{"compound": "silicon phosphide", "space_group": "P63mc", "method": "DFT-LDA", "remark": "doubtful: it includes the strain energy of another functional's geometry", "energy relative to the Cmc21 phase [meV atom⁻¹]": 125.8}